[MACE-MPA-0 (machine-learned potential)] Ti4C3N in R-3m, No. 166, +0.75% biaxial strain in the (0001) plane: cell volume per atom = 10.1 Å^3/atom